Computed values

Compound	Space group	Theory	E<sub>f</sub> [eV per atom]
Zr<sub>9</sub>Be<sub>8</sub>PbSi<sub>8</sub>Bi	#156	r2SCAN meta-GGA	-0.71